Crystal & System & Theory & Remark & Result \\
\hline
bare TiN(100) surface & reaction Ru(acac)2(CO)2 → C12H13O6Ru* + H* (by C-H scission, with the H going to the surface's N; Ru(acac)2(CO)2 = bis(acetylacetonato)dicarbonylruthenium) at a full inhibitor layer of butanethiol (bound by BuSH → C4H9S* + ½ H2; 5.6 per nm²), less one molecule per cell,, 1.78 nm² supercell & r2SCAN+rVV10 & not checked against measurements; from a constrained structure, not a true saddle; its electronic state is in doubt; the reference layer relaxed to a lower form & activation energy from the adsorbed state 4.77 eV \\
a-HfO$_2$ (6.7 OH/nm²) & reaction O-H* + Mo(cht)(CO)3 → O-Mo(CO)3(cht·H)* (Mo(cht)(CO)3 = tricarbonyl(cycloheptatriene)molybdenum), 1.19 nm² supercell & HSE06-D3(BJ)//r2SCAN+rVV10 & not checked against measurements; one patch of a glass that a learned potential made & energy change from isolated reactants to adsorbed products, surface annealed -0.68 eV \\